## hcp zinc metal, (101̄0) slab, 13.8 Å thick film
PET-OMAD-S (machine-learned potential) results
specific surface energy: 0.76 J/m^2
experiment: Zn (P63/mmc): mean surface energy 0.83 J/m² (solid at melting point)

## layered α-lithium metaaluminate, (112̄0) slab, 5.6 Å thick film
PET-OMAD-S (machine-learned potential) results
specific surface energy: 2.10 J/m^2

## AuAg (space group No. 187), (112̄0) slab, 10.1 Å thick film
PBE results
remark: doubtful: it includes the strain energy of another functional's geometry
specific surface energy: 0.94 J/m^2

## indium gallium zinc oxide (InGaZnO₄) (space group No. 160), (112̄0) slab, 8.4 Å thick film
r2SCAN results
remark: doubtful: the cell's symmetry or starting geometry may have kept it from a lower structure
specific surface energy: 1.25 J/m^2